Si(100)-(2×1), with one Br on each dimer atom, one impact of a neutral 25 eV Ar atom, incident along the normal, aimed at a point 0.1 Å from the highest atom, which is Br, on a line that passes 0.10 Å from Br 2.1 Å above the top and 0.70 Å from Si at the top, slab at 0 K, at the moment of the greatest force on the projectile by RPBE on r2SCAN geometries (remark: not checked against measurements; one trajectory, not a mean) → system potential energy measured from that of the unperturbed target and the free projectile 17.96 eV
bare Pt(111), one impact of a neutral 14.3 eV Xe atom, incident at 45° from the normal, on a line that passes 1.71 Å from Pt at the top and 0.47 Å from Pt at the top, slab at 0 K, at the moment of the greatest force on the projectile by r2SCAN+rVV10 on r2SCAN geometries (remark: not checked against measurements; one trajectory, not a mean) → system potential energy measured from that of the unperturbed target and the free projectile 4.52 eV